## SiMeCl3 adsorbed on Si(100)-(2×1), with one H on each dimer atom, coverage 0.85 per nm², intact
r²SCAN+rVV10 results
shortest non-bonded adsorbate Cl to surface H distance: 2.98 Å
largest Si-Cl bond length change upon adsorption: 0.005 Å
largest Si-C bond length change upon adsorption: -0.001 Å
largest C-H bond length change upon adsorption: 0.000 Å